Relaxed structures from a DFT study of interstitial O near the interface of amorphous Hf0.5Zr0.5O2 on amorphous SiO2

They can include metastable forms and reference structures, such as a clean host or a free molecule. Learned potentials proposed many of the starting structures, and made any amorphous part.

A periodic cell (Hf20O151Si35Zr20), relaxed in r2SCAN:
226
Lattice="11 0 0 0 11 0 0 0 24.4819" pbc="T T T"
O 7.008 3.675 0.103
Si 7.986 2.37 0.214
Hf 8.012 7.326 0.162
Zr 3.252 10.742 0.256
O 0.725 8.658 0.466
O 1.176 3.26 0.573
Hf 4.306 7.592 0.924
O 7.027 1.245 0.952
O 9.299 2.791 1.103
Zr 10.611 4.647 1.199
O 1.551 0.247 1.321
O 6.229 7.971 1.251
Hf 10.771 10.259 1.284
O 9.052 8.7 1.41
O 8.678 5.816 1.498
Zr 7.291 10.082 1.502
O 3.973 0.859 1.886
O 3.373 9.235 1.932
O 9.083 0.154 2.024
Zr 2.235 2.128 2.101
O 0.602 5.944 2.361
O 4.22 3.337 2.489
O 3.443 6.687 2.507
Hf 5.693 1.93 2.691
O 5.88 10.792 2.934
O 0.241 1.639 3.047
O 7.406 2.983 3.014
O 0.242 9.083 2.979
Hf 9.283 1.911 3.155
Hf 7.883 4.97 3.217
O 9.825 4.134 3.271
Hf 1.706 7.643 3.311
O 7.59 9.123 3.33
O 1.699 3.612 3.437
Zr 9.384 8.252 3.484
Zr 3.745 10.46 3.546
Zr 3.969 5.007 3.683
O 5.967 5.442 3.652
O 2.603 1.055 3.993
O 8.389 6.604 4.335
O 8.277 0.617 4.436
Zr 0.36 5.042 4.432
O 5.404 1.671 4.636
O 10.992 7.151 4.571
O 2.778 8.782 4.559
O 2.221 6.016 4.671
Zr 6.768 10.106 4.892
Hf 1.145 2.07 5.006
O 4.768 10.152 5.228
O 9.985 2.411 5.319
O 3.871 3.857 5.369
O 9.29 9.065 5.408
O 0.298 0.234 5.544
O 7.632 4.381 5.506
O 6.244 8.149 5.506
O 4.524 6.264 5.65
Zr 6.585 6.19 5.787
O 1.287 3.918 5.884
Zr 9.262 0.427 6.213
O 10.157 5.309 6.164
Hf 4.238 8.356 6.196
Hf 4.484 2.159 6.33
Zr 9.939 7.361 6.397
Hf 2.825 5.197 6.642
O 2.404 1.598 6.67
Zr 9.017 3.647 6.721
O 7.399 10.666 6.739
O 8.112 6.824 7.147
Zr 1.136 10.304 7.071
O 0.575 8.264 7.212
O 2.954 9.623 7.237
O 4.879 0.537 7.536
O 8.503 1.824 7.489
O 5.888 2.902 7.552
O 3.304 7.013 7.594
O 5.183 8.827 7.942
O 10.24 10.555 7.865
O 3.443 3.755 8.03
O 1.256 5.649 7.951
O 5.975 5.754 8.137
O 0.16 3.045 8.187
Zr 6.739 0.859 8.376
Zr 1.975 2.275 8.655
O 8.848 4.304 8.708
O 1.723 0.229 8.817
Hf 1.701 7.514 8.802
Hf 3.841 10.477 8.996
Hf 7.875 6.196 9.077
Hf 5.277 3.996 9.245
O 9.91 6.629 9.235
Zr 10.966 4.725 9.277
Hf 4.965 7.509 9.385
O 8.181 10.74 9.489
O 3.703 1.575 9.633
O 3.196 8.568 9.687
O 7.013 7.807 9.8
O 0.459 8.898 9.845
O 5.738 10.678 9.834
O 6.616 2.377 9.9
Zr 10.164 10.546 9.881
O 4.001 5.806 9.973
O 6.881 4.895 10.408
O 1.241 6.277 10.447
O 0.169 1.275 10.526
O 1.538 3.65 10.456
Hf 8.1 3.372 10.808
Zr 7.183 9.619 10.939
O 9.763 1.473 11.044
O 4.223 3.643 11.106
O 10.011 4.107 11.081
Zr 10.503 7.534 11.104
O 9.297 9.206 11.175
O 5.119 8.446 11.295
Hf 2.828 5.128 11.385
O 3.619 10.644 11.404
Hf 4.062 1.67 11.625
O 8.851 6.549 11.848
Hf 0.258 2.805 12.04
Si 4.132 9.345 12.225
O 7.415 0.057 12.261
O 2.286 1.964 12.503
O 7.833 2.663 12.602
O 0.526 7.271 12.755
O 5.457 1.646 12.971
O 7.243 8.244 12.974
Si 7.039 1.343 13.149
O 3.453 5.912 13.087
O 2.927 8.632 13.06
Si 8.307 7.027 13.278
O 0.836 4.236 13.364
O 5.17 9.805 13.428
O 0.133 1.653 13.692
Si 1.684 1.338 13.931
O 1.985 10.789 14.014
O 7.609 5.844 14.136
Si 6.147 8.719 14.12
O 9.452 7.704 14.219
Si 0.049 7.408 14.278
Si 4.301 6.098 14.444
O 5.335 7.363 14.425
Si 2.275 9.271 14.409
O 9.508 4.165 14.628
O 7.415 1.019 14.694
O 5.002 4.648 14.681
Si 0.1 4.519 14.792
O 0.896 8.617 14.916
O 2.53 2.09 15.063
O 0.32 6.081 15.139
Si 8.212 4.872 15.295
O 7.018 9.428 15.286
O 3.308 9.222 15.647
Si 7.597 10.878 15.806
O 7.095 3.847 15.88
O 3.509 6.372 15.857
Si 5.478 3.888 16.032
O 0.541 3.742 16.129
O 4.849 2.405 16.207
O 9.134 10.868 16.35
Si 3.33 1.929 16.459
O 8.716 5.777 16.541
O 3.204 0.432 16.997
O 0.304 1.262 17.04
O 6.718 0.224 17.119
Si 3.349 9.853 17.129
O 4.88 4.696 17.319
Si 4.255 6.201 17.298
Si 0.877 2.772 17.361
O 2.486 2.796 17.537
O 5.581 7.117 17.493
Si 9.955 0.525 17.587
O 4.766 9.591 17.805
Si 8.88 5.705 18.138
O 2.303 9.123 18.12
Si 6.142 10.254 18.255
O 9.117 1.664 18.404
O 3.224 6.617 18.468
O 10.242 6.431 18.597
O 7.078 8.97 18.588
O 8.771 4.191 18.658
O 10.28 10.402 18.706
O 0.205 3.234 18.76
Si 6.494 7.465 18.784
O 7.713 6.466 18.895
Si 9.662 2.979 19.192
Si 2.569 7.927 19.192
O 5.928 0.12 19.588
O 1.192 7.507 19.839
Si 10.656 7.126 19.993
O 5.739 7.238 20.188
Si 9.828 10.089 20.234
O 3.497 8.451 20.433
O 9.846 8.483 20.379
O 8.353 10.644 20.588
Si 6.945 0.4 20.797
O 9.558 2.842 20.808
O 7.124 1.99 20.92
O 10.45 6.073 21.218
Si 4.596 7.586 21.261
O 10.851 10.848 21.253
Si 8.247 2.793 21.755
O 3.854 6.262 21.826
O 7.689 4.263 22.105
O 6.236 10.892 22.148
O 5.325 8.434 22.454
Si 0.378 0.298 22.709
O 0.943 1.838 22.706
O 1.006 7.479 22.665
O 5.127 4.21 22.835
Si 10.637 6.546 22.762
O 2.53 4.095 22.896
Si 3.803 5.135 23.007
O 1.682 10.255 23.029
O 8.484 2.021 23.177
Si 6.077 9.68 23.171
Si 6.625 4.603 23.289
O 9.386 7.405 23.258
Si 1.914 2.78 23.629
Si 1.562 8.647 23.597
O 6.745 6.136 23.69
O 10.782 5.337 23.842
O 7.474 9.306 23.909
O 10.388 10.992 23.921
O 3.139 8.598 23.98
O 3.047 1.778 24.23
O 3.858 5.922 24.413
O 5.226 10.215 24.462

A periodic cell (Hf20O151Si35Zr20), relaxed in r2SCAN:
226
Lattice="11 0 0 0 11 0 0 0 24.4819" pbc="T T T"
O 7.072 3.708 0.095
Si 8.017 2.381 0.216
Hf 8.029 7.344 0.157
Zr 3.304 10.736 0.266
O 0.777 8.678 0.491
O 1.222 3.277 0.57
O 7.041 1.262 0.941
Hf 4.321 7.563 0.947
O 9.324 2.797 1.118
Zr 10.633 4.632 1.189
O 6.236 7.97 1.228
O 1.594 0.245 1.301
Hf 10.801 10.291 1.298
O 9.068 8.736 1.372
Zr 7.29 10.093 1.483
O 8.698 5.889 1.556
O 3.997 0.849 1.907
O 3.405 9.23 1.94
O 9.079 0.154 1.995
Zr 2.253 2.108 2.099
O 0.647 5.905 2.331
O 4.221 3.324 2.517
O 3.432 6.675 2.523
Hf 5.692 1.918 2.744
O 0.239 1.567 3.005
O 7.404 2.984 3.012
O 0.229 9.084 2.974
O 5.872 10.774 2.954
Hf 9.284 1.897 3.135
Hf 7.883 4.963 3.244
O 9.825 4.133 3.256
Hf 1.675 7.628 3.308
O 7.554 9.071 3.279
O 1.688 3.563 3.45
Zr 9.357 8.207 3.393
Zr 3.738 10.442 3.562
Zr 3.95 4.995 3.702
O 5.953 5.44 3.664
O 2.573 1.01 3.968
O 8.214 0.574 4.373
Zr 0.375 5.002 4.407
O 8.36 6.609 4.382
O 10.946 7.114 4.487
O 2.732 8.761 4.584
O 5.356 1.663 4.675
O 2.196 5.988 4.681
Zr 6.733 10.033 4.875
Hf 1.142 1.993 5.017
O 10.014 2.333 5.219
O 9.242 9.061 5.3
O 4.734 10.121 5.261
O 3.888 3.85 5.391
O 7.643 4.368 5.463
O 6.177 8.106 5.496
O 0.311 0.151 5.628
O 4.473 6.255 5.653
Zr 6.525 6.149 5.764
O 1.272 3.866 5.885
Zr 9.237 0.328 6.096
O 10.176 5.301 6.119
Hf 4.159 8.326 6.207
Zr 9.814 7.316 6.302
Hf 4.466 2.159 6.401
O 2.443 1.597 6.645
Zr 9.069 3.599 6.644
Hf 2.769 5.131 6.662
O 7.326 10.607 6.735
O 8.046 6.728 7.145
Zr 0.921 10.044 7.147
O 8.413 1.786 7.22
O 0.51 7.993 7.189
O 2.855 9.669 7.378
O 3.172 6.984 7.538
O 4.897 0.514 7.587
O 5.941 2.85 7.649
O 9.873 10.222 7.742
O 3.448 3.641 7.994
O 5.125 8.682 7.963
O 0.016 2.99 8.085
O 1.272 5.457 8.111
O 5.83 5.711 8.158
Zr 6.788 0.928 8.283
Zr 1.838 2.192 8.57
O 8.79 4.176 8.587
O 0.951 0.365 8.654
Hf 1.677 7.362 8.881
Hf 7.792 5.981 9.036
Hf 4.039 10.279 9.013
Hf 5.12 3.968 9.307
Zr 10.835 4.57 9.33
O 9.78 6.436 9.361
Hf 4.915 7.313 9.414
O 3.344 1.197 9.568
O 8.441 1.065 9.721
O 3.198 8.446 9.726
O 0.435 8.862 9.682
O 6.072 10.402 9.673
Zr 10.144 10.712 9.733
O 6.949 7.545 9.893
O 3.81 5.726 9.998
O 5.96 2.146 10.124
O 6.878 4.572 10.277
O 1.409 3.495 10.364
O 1.097 6.221 10.593
Hf 7.982 2.856 10.659
O 9.068 9.225 10.73
O 9.864 3.579 10.992
Zr 10.419 7.62 11.017
O 10.96 0.849 11.067
O 4.005 3.57 11.067
Zr 7.068 9.334 11.092
Hf 4.25 1.603 11.419
O 5.134 8.253 11.367
O 3.877 10.509 11.351
Hf 2.597 4.988 11.514
Hf 0.287 2.506 12.002
O 9.006 6.586 12.092
O 7.349 10.891 12.247
Si 4.196 9.226 12.28
O 2.416 1.873 12.428
O 7.767 2.444 12.529
O 0.393 7.931 12.674
O 5.387 1.5 13.011
Si 6.965 1.173 13.148
O 1.052 4.254 13.067
O 3.49 5.819 13.068
O 7.315 8.214 13.119
O 3.014 8.517 13.139
Si 8.436 7.062 13.503
O 5.238 9.698 13.47
O 0.42 1.093 13.822
Si 2.072 1.273 13.898
O 10.512 2.254 13.889
O 2.505 10.772 14.062
Si 0.137 7.626 14.229
Si 6.165 8.63 14.246
O 9.608 4.372 14.32
Si 4.316 5.997 14.433
O 7.659 5.969 14.405
Si 0.238 4.574 14.485
O 5.338 7.275 14.465
O 9.535 7.791 14.461
Si 2.487 9.233 14.506
O 7.39 0.887 14.681
O 5.071 4.578 14.686
O 0.555 6.152 14.705
O 2.72 2.215 15
O 1.054 8.709 15.015
Si 8.382 4.814 15.291
O 6.999 9.349 15.433
O 3.457 6.26 15.807
O 3.5 9.155 15.766
O 7.217 3.813 15.864
O 0.65 3.869 15.887
Si 7.588 10.832 15.866
Si 5.594 3.906 16.067
O 4.903 2.461 16.378
O 9.122 10.892 16.403
Si 3.357 1.995 16.481
O 9.15 5.404 16.579
O 3.083 0.469 16.907
O 0.234 1.432 16.944
O 6.708 0.272 17.142
Si 0.833 2.944 17.192
Si 3.351 9.911 17.192
O 5.063 4.843 17.303
Si 4.186 6.222 17.263
O 2.436 2.883 17.473
O 5.284 7.392 17.51
Si 9.948 0.654 17.577
O 4.678 9.873 18.046
Si 8.893 5.709 18.13
O 2.296 9.088 18.101
O 7.565 6.548 18.289
O 9.1 1.806 18.379
O 3.078 6.5 18.413
Si 6.136 10.396 18.352
O 0.106 3.485 18.546
O 7 9.055 18.649
O 10.139 6.563 18.663
Si 6.406 7.544 18.671
O 10.343 10.574 18.721
O 8.667 4.342 18.955
Si 9.66 3.103 19.193
Si 2.562 7.868 19.152
O 6.024 0.314 19.649
O 1.193 7.543 19.873
Si 10.646 7.216 20.035
O 5.862 7.133 20.144
Si 9.902 10.204 20.24
O 3.591 8.353 20.321
O 9.878 8.599 20.391
O 8.438 10.767 20.613
O 9.705 2.856 20.809
Si 7.042 0.528 20.858
O 7.23 2.113 20.977
O 10.438 6.144 21.238
Si 4.7 7.551 21.194
O 10.954 10.904 21.257
Si 8.404 2.864 21.784
O 3.954 6.263 21.83
O 7.86 4.338 22.146
O 6.331 10.981 22.191
O 5.391 8.507 22.329
Si 0.458 0.316 22.728
O 1.025 1.852 22.721
O 1.053 7.471 22.697
O 5.232 4.207 22.788
Si 10.664 6.571 22.788
O 2.622 4.093 22.896
Si 3.904 5.124 22.998
O 1.75 10.254 23.044
Si 6.122 9.71 23.134
O 8.59 2.061 23.197
Si 6.715 4.627 23.269
O 9.437 7.45 23.293
Si 1.991 2.795 23.643
Si 1.613 8.646 23.621
O 6.78 6.167 23.656
O 10.783 5.332 23.835
O 10.45 0.003 23.921
O 7.497 9.308 23.893
O 3.194 8.573 23.987
O 3.109 1.79 24.262
O 3.948 5.888 24.417
O 5.266 10.226 24.433

A periodic cell (Hf20O151Si35Zr20, charge +1, net moment 1 μB), relaxed in r2SCAN:
226
Lattice="11 0 0 0 11 0 0 0 24.4819" pbc="T T T"
O 6.972 3.663 0.107
Hf 7.99 7.325 0.148
Si 7.952 2.359 0.202
Zr 3.232 10.73 0.249
O 0.694 8.651 0.462
O 1.155 3.262 0.616
Hf 4.288 7.581 0.922
O 7.002 1.235 0.959
O 9.267 2.784 1.095
Zr 10.553 4.644 1.166
O 1.541 0.232 1.331
O 6.207 7.973 1.263
Hf 10.751 10.248 1.284
O 9.03 8.688 1.417
O 8.656 5.796 1.485
Zr 7.263 10.068 1.502
O 3.953 0.848 1.897
O 3.347 9.217 1.947
O 9.056 0.138 2.029
Zr 2.217 2.095 2.105
O 0.576 5.903 2.377
O 4.159 3.331 2.521
O 3.426 6.672 2.519
Hf 5.661 1.93 2.693
O 0.213 1.608 3.03
O 7.377 2.973 3.021
O 0.236 9.07 2.981
O 5.864 10.794 2.952
Hf 9.247 1.893 3.139
Hf 7.863 4.962 3.211
O 9.796 4.108 3.265
Hf 1.71 7.65 3.331
O 7.572 9.116 3.34
Zr 9.37 8.253 3.491
Zr 3.747 10.439 3.547
O 1.647 3.556 3.588
Zr 3.974 5.022 3.705
O 5.957 5.438 3.675
O 2.564 1.004 3.985
O 8.399 6.587 4.319
O 8.263 0.614 4.447
Zr 0.311 5.051 4.384
O 5.36 1.687 4.64
O 10.996 7.155 4.573
O 2.788 8.763 4.584
O 2.208 5.987 4.695
Zr 6.765 10.099 4.902
Hf 1.088 1.964 4.993
O 4.763 10.152 5.247
O 9.995 2.387 5.33
O 3.827 3.865 5.4
O 9.272 9.045 5.431
O 0.27 0.152 5.505
O 7.638 4.379 5.514
O 6.261 8.149 5.543
O 4.526 6.284 5.66
Zr 6.611 6.184 5.825
O 1.309 3.888 5.902
O 10.197 5.27 6.134
Zr 9.252 0.402 6.225
Hf 4.264 8.373 6.228
Hf 4.466 2.156 6.347
Zr 9.986 7.365 6.406
O 2.354 1.54 6.674
Zr 9.019 3.636 6.731
Hf 2.891 5.263 6.68
O 7.395 10.664 6.751
O 8.164 6.802 7.143
Zr 1.174 10.383 7.1
O 0.571 8.336 7.207
O 2.926 9.555 7.319
O 4.861 0.539 7.548
O 8.512 1.82 7.496
O 5.882 2.895 7.552
O 3.399 7.009 7.673
O 1.257 5.743 7.866
O 10.291 10.629 7.887
O 0.25 3.147 8.041
O 3.439 3.763 8.031
O 5.2 8.872 7.968
O 6.022 5.749 8.109
Zr 6.74 0.862 8.386
Zr 2.008 2.293 8.699
O 8.904 4.315 8.698
Hf 1.728 7.595 8.776
O 1.772 0.261 8.876
Hf 3.867 10.484 9.047
Hf 7.906 6.204 9.09
Zr 0.007 4.777 9.249
O 9.946 6.655 9.215
Hf 5.311 3.992 9.267
Hf 4.99 7.522 9.391
O 8.202 10.729 9.482
O 3.756 1.619 9.644
O 3.224 8.573 9.74
O 7.041 7.823 9.777
O 6.659 2.39 9.896
O 0.478 8.932 9.853
Zr 10.168 10.571 9.904
O 5.766 10.709 9.853
O 4.079 5.795 9.984
O 0.126 1.374 10.425
O 1.564 3.675 10.42
O 6.91 4.894 10.392
O 1.283 6.301 10.383
Hf 8.143 3.375 10.822
O 9.748 1.532 11.018
O 10.054 4.14 11.049
Zr 7.206 9.622 10.958
O 4.246 3.656 11.129
Zr 10.527 7.546 11.097
O 9.324 9.217 11.197
O 5.165 8.471 11.287
Hf 2.865 5.156 11.375
O 3.652 10.661 11.396
Hf 4.087 1.688 11.65
O 8.846 6.558 11.785
Hf 0.28 2.83 12.038
Si 4.161 9.355 12.218
O 7.447 0.078 12.255
O 2.285 1.97 12.482
O 7.861 2.676 12.61
O 0.56 7.196 12.725
O 5.487 1.657 12.982
O 7.257 8.245 12.958
O 2.948 8.636 13.029
O 3.47 5.933 13.075
Si 7.069 1.352 13.162
Si 8.316 7.015 13.234
O 0.839 4.226 13.379
O 5.195 9.81 13.423
O 0.13 1.633 13.648
Si 1.681 1.331 13.914
O 2.001 10.787 13.976
O 7.624 5.83 14.091
Si 6.169 8.718 14.119
Si 0.071 7.38 14.246
O 9.478 7.686 14.153
Si 4.314 6.105 14.442
O 5.355 7.364 14.419
Si 2.288 9.269 14.38
O 9.513 4.165 14.632
O 7.444 1.016 14.7
O 5.001 4.648 14.663
Si 0.103 4.514 14.812
O 0.902 8.612 14.857
O 2.517 2.088 15.047
O 0.33 6.078 15.144
Si 8.209 4.876 15.279
O 7.047 9.423 15.277
O 3.31 9.214 15.622
O 3.515 6.378 15.847
Si 7.62 10.871 15.812
O 7.092 3.849 15.859
Si 5.475 3.883 16.016
O 0.538 3.737 16.145
O 4.846 2.399 16.177
Si 3.328 1.923 16.441
O 9.155 10.859 16.353
O 8.693 5.8 16.52
O 3.199 0.423 16.967
O 0.315 1.256 17.048
O 6.737 0.211 17.121
Si 3.351 9.845 17.106
O 4.873 4.686 17.303
Si 4.247 6.19 17.296
Si 0.886 2.764 17.376
O 2.497 2.789 17.528
O 5.567 7.107 17.508
Si 9.965 0.521 17.595
O 4.771 9.588 17.776
Si 8.873 5.713 18.118
O 2.306 9.111 18.096
Si 6.142 10.242 18.251
O 9.122 1.662 18.405
O 3.205 6.599 18.461
O 8.793 4.192 18.619
O 10.227 6.456 18.575
O 7.068 8.956 18.601
O 10.282 10.401 18.719
O 0.218 3.221 18.778
Si 6.486 7.45 18.796
O 7.702 6.446 18.898
Si 9.665 2.981 19.187
Si 2.56 7.92 19.175
O 5.913 0.109 19.582
O 1.179 7.52 19.83
Si 10.643 7.138 19.976
O 5.737 7.221 20.207
Si 9.815 10.093 20.241
O 3.492 8.441 20.416
O 9.834 8.487 20.391
O 8.339 10.649 20.591
Si 6.926 0.398 20.791
O 9.533 2.856 20.803
O 7.097 1.989 20.916
O 10.438 6.075 21.197
Si 4.58 7.578 21.258
O 10.831 10.855 21.268
Si 8.22 2.794 21.745
O 3.827 6.263 21.835
O 7.662 4.262 22.113
O 6.216 10.887 22.146
O 5.295 8.428 22.464
Si 0.355 0.304 22.72
O 0.92 1.845 22.738
Si 10.62 6.541 22.74
O 0.988 7.476 22.661
O 5.096 4.205 22.84
O 2.499 4.098 22.922
Si 3.777 5.134 23.011
O 1.663 10.259 23.043
O 8.456 2.017 23.17
Si 6.053 9.677 23.166
Si 6.594 4.595 23.292
O 9.368 7.388 23.255
Si 1.537 8.644 23.596
Si 1.888 2.788 23.658
O 6.714 6.127 23.708
O 10.766 5.325 23.821
O 7.449 9.3 23.912
O 10.369 10.996 23.937
O 3.113 8.597 23.992
O 3.016 1.787 24.276
O 3.836 5.917 24.422
O 5.205 10.213 24.466

A periodic cell (Hf20O151Si35Zr20, charge -2), relaxed in r2SCAN:
226
Lattice="11 0 0 0 11 0 0 0 24.4819" pbc="T T T"
O 6.99 3.726 0.034
O 5.264 10.174 0.034
Si 7.946 2.407 0.169
Hf 8.036 7.343 0.173
Zr 3.303 10.835 0.16
O 1.22 3.251 0.525
O 0.665 8.822 0.462
O 6.97 1.302 0.907
Hf 4.31 7.682 0.895
O 9.271 2.825 1.038
O 1.65 0.308 1.175
Zr 10.626 4.652 1.188
O 6.246 7.969 1.227
O 9.037 8.751 1.387
Hf 10.803 10.477 1.367
O 8.724 5.87 1.513
Zr 7.27 10.1 1.491
O 3.993 0.932 1.827
O 3.365 9.276 1.943
O 8.984 0.197 1.977
Zr 2.22 2.127 2.076
O 0.684 5.922 2.295
O 4.214 3.42 2.496
O 3.49 6.755 2.473
Hf 5.68 1.995 2.669
O 0.165 1.397 2.787
O 5.859 10.82 2.919
O 7.397 3.052 2.977
O 0.274 9.181 2.951
Hf 9.273 1.939 3.114
O 9.856 4.147 3.222
Hf 7.936 5.023 3.283
Hf 1.748 7.72 3.281
O 7.577 9.15 3.319
O 1.53 3.473 3.415
Zr 9.405 8.308 3.413
Zr 3.774 10.498 3.536
O 6.041 5.576 3.648
Zr 4.093 5.127 3.689
O 2.545 1.031 3.902
O 8.259 0.652 4.385
Zr 0.45 5.056 4.371
O 8.47 6.7 4.353
O 0.054 7.198 4.455
O 5.377 1.697 4.596
O 2.289 6.032 4.606
O 2.798 8.816 4.572
Zr 6.752 10.15 4.886
Hf 1.215 2.047 5.058
O 10.111 2.378 5.143
O 3.948 3.909 5.303
O 9.365 9.147 5.315
O 4.751 10.224 5.265
O 7.743 4.482 5.431
O 6.243 8.204 5.515
O 0.399 0.208 5.65
O 4.569 6.324 5.662
O 1.385 3.947 5.84
Zr 6.646 6.264 5.872
Zr 9.325 0.347 6.114
O 10.267 5.376 6.055
Zr 9.978 7.405 6.3
Hf 4.236 8.431 6.253
Hf 4.566 2.248 6.355
O 2.522 1.651 6.613
Zr 9.179 3.66 6.611
Hf 2.885 5.218 6.639
O 7.412 10.669 6.712
O 8.551 1.851 7.216
O 8.219 6.907 7.158
O 0.621 8.146 7.223
Zr 1.035 10.199 7.232
O 6.086 2.97 7.441
O 2.96 9.779 7.431
O 3.3 7.071 7.559
O 4.964 0.677 7.652
O 9.998 10.361 7.811
O 3.599 3.721 7.915
O 0.123 3.06 7.97
O 1.364 5.594 7.999
O 5.229 8.812 7.955
O 6.072 5.83 8.058
Zr 6.921 1.049 8.3
O 8.937 4.359 8.46
Zr 1.966 2.311 8.561
O 1.094 0.469 8.778
Hf 1.781 7.471 8.89
Hf 7.967 6.126 9.087
Hf 4.169 10.462 9.108
Hf 5.387 4.03 9.207
Zr 10.964 4.647 9.246
O 9.963 6.567 9.364
Hf 5.026 7.465 9.421
O 6.213 10.481 9.638
O 8.571 1.059 9.731
O 3.412 1.378 9.7
O 3.307 8.562 9.736
O 0.569 8.922 9.819
O 6.346 2.312 9.858
O 4.096 5.78 9.908
O 7.032 7.681 9.889
Zr 10.292 10.829 9.877
O 1.568 3.61 10.164
O 7.105 4.683 10.251
O 1.292 6.263 10.521
Hf 8.169 2.885 10.692
O 4.345 3.629 10.917
O 10.025 3.702 10.864
O 9.227 9.302 10.895
Zr 10.577 7.609 11.095
Zr 7.195 9.441 11.081
O 10.846 1.109 11.166
O 4.072 10.676 11.32
Hf 2.898 5.037 11.423
O 5.171 8.384 11.407
Hf 3.796 1.817 11.739
O 8.936 6.647 11.905
Hf 0.532 2.761 12.106
Si 4.212 9.396 12.286
O 7.259 10.951 12.31
O 7.8 2.477 12.546
O 2.49 3.388 12.492
O 2.149 0.982 12.579
O 0.5 7.312 12.816
O 5.322 1.674 12.975
Si 6.876 1.278 13.149
O 3.461 6.093 13.057
O 7.292 8.214 13.071
O 2.855 8.93 13.064
O 0.043 4.324 13.262
Si 8.4 7.019 13.362
O 5.195 9.752 13.558
O 0.161 1.853 13.899
Si 1.465 0.959 14.047
O 7.717 5.791 14.171
Si 6.178 8.667 14.209
O 9.5 7.751 14.314
Si 0.054 7.222 14.36
O 1.112 10.437 14.413
Si 4.241 6.149 14.457
O 5.401 7.301 14.509
Si 2.125 9.198 14.504
O 7.252 0.969 14.711
O 4.813 4.647 14.699
Si 10.772 4.311 14.831
O 2.555 1.506 15.119
O 1.181 8.067 15.134
O 9.237 3.88 15.167
O 0.001 5.872 15.215
O 7.035 9.366 15.384
Si 8.053 4.902 15.493
O 3.264 9.478 15.627
Si 7.524 10.864 15.834
O 3.493 6.508 15.886
O 0.623 3.59 15.999
Si 5.253 3.902 16.068
O 6.853 3.998 16.072
O 4.77 2.375 16.165
O 9.067 10.882 16.348
Si 3.317 1.774 16.498
O 8.489 5.949 16.66
O 0.279 1.173 17.075
O 6.648 0.17 17.166
Si 3.367 9.859 17.18
Si 0.85 2.699 17.298
O 4.555 4.637 17.343
Si 4.179 6.211 17.334
O 3.429 0.435 17.369
O 2.447 2.716 17.485
Si 9.897 0.497 17.591
O 5.628 6.911 17.573
O 4.776 9.368 17.772
O 2.26 9.155 18.121
Si 8.822 5.752 18.216
Si 6.095 10.141 18.261
O 9.066 1.659 18.381
O 3.192 6.69 18.515
O 8.756 4.198 18.603
O 10.207 6.464 18.628
O 7.079 8.891 18.588
O 0.167 3.222 18.681
O 10.178 10.378 18.728
Si 6.485 7.397 18.854
Si 9.632 2.977 19.139
O 7.715 6.435 19.137
Si 2.526 7.994 19.221
O 5.834 10.986 19.608
O 1.148 7.581 19.864
Si 10.625 7.158 20.024
O 5.665 7.282 20.227
Si 9.751 10.097 20.267
O 9.8 8.495 20.439
O 3.446 8.541 20.459
O 8.259 10.61 20.61
Si 6.853 0.37 20.791
O 9.498 2.839 20.753
O 7.055 1.963 20.853
O 10.474 6.092 21.239
Si 4.526 7.65 21.283
O 10.745 10.905 21.272
Si 8.176 2.784 21.69
O 3.763 6.33 21.809
O 7.621 4.261 22.011
O 6.153 10.922 22.173
O 5.279 8.459 22.485
O 0.928 1.903 22.638
Si 0.34 0.37 22.705
O 1.011 7.522 22.713
O 5.097 4.299 22.791
Si 10.657 6.575 22.784
O 2.505 4.164 22.863
Si 3.767 5.207 22.993
O 1.64 10.316 22.96
O 8.412 2.034 23.119
Si 6.611 4.655 23.227
Si 6.081 9.684 23.183
O 9.403 7.429 23.262
Si 1.933 2.81 23.56
O 6.787 6.181 23.621
Si 1.513 8.748 23.614
O 10.795 5.344 23.829
O 7.494 9.319 23.864
O 10.395 0.137 23.963
O 3.121 1.801 24.024
O 3.101 8.7 23.973
O 3.848 6.005 24.386
